{"formula": "tetragonal ZnMg2N2(110)", "sg": "I4/mmm", "xc": "r2SCAN", "E_vac − E_VBM [eV]": 4.46}
{"formula": "monoclinic TaTe2I2(001)", "sg": "C2/m", "xc": "r²SCAN+rVV10", "E_vac − E_VBM [eV]": 4.84}
{"formula": "tetragonal NbCu2AgTe4(001)", "sg": "P-42m", "xc": "r2SCAN", "E_vac − E_VBM [eV]": 4.47}
{"formula": "TaOI3", "sg": "C2/m", "case": "(20-1) surface", "xc": "r²SCAN+rVV10", "E_vac − E_VBM [eV]": 5.76}
{"formula": "monoclinic AlGa2InO6(100)", "sg": "P2_1/m", "xc": "r2SCAN", "E_vac − E_VBM [eV]": 7.08}
{"formula": "PbHfS3", "sg": "Pnma", "case": "(001) surface", "xc": "r2SCAN", "E_vac − E_VBM [eV]": 5.86}
{"formula": "orthorhombic Sn3PtPb2O12(010)", "sg": "Cmmm", "xc": "r²SCAN+rVV10", "E_vac − E_VBM [eV]": 7.03}
{"formula": "defect chalcopyrite zinc aluminum selenide(100)", "xc": "r²SCAN+rVV10", "E_vac − E_VBM [eV]": 6.12}
{"formula": "GeSeS", "sg": "P21/c", "case": "(100) surface", "xc": "r²SCAN+rVV10", "E_vac − E_VBM [eV]": 6.37}
{"formula": "trigonal Li3SbO6H6Cl2(10-10)", "sg": "P321", "xc": "r²SCAN+rVV10", "E_vac − E_VBM [eV]": 7.75}
{"formula": "rhombohedral TaPdBaKO6(11-20)", "sg": "R3m", "xc": "r²SCAN+rVV10", "E_vac − E_VBM [eV]": 6.05}
{"formula": "rhombohedral ThPb2O4(0001)", "sg": "R-3m", "xc": "r2SCAN", "E_vac − E_VBM [eV]": 4.72}
{"formula": "tetragonal Be2BPN4(102)", "sg": "I-42m", "xc": "r2SCAN", "E_vac − E_VBM [eV]": 5.68}
{"formula": "rhombohedral MnMg4Ge3O12(0001)", "sg": "R-3", "xc": "r²SCAN+U", "E_vac − E_VBM [eV]": 5.78}
{"formula": "trigonal BiSrSbO6(0001)", "sg": "P312", "xc": "r2SCAN", "E_vac − E_VBM [eV]": 5.27}
{"formula": "orthorhombic Cu2Y2O5(100)", "sg": "Pnma", "xc": "r2SCAN", "E_vac − E_VBM [eV]": 5.28}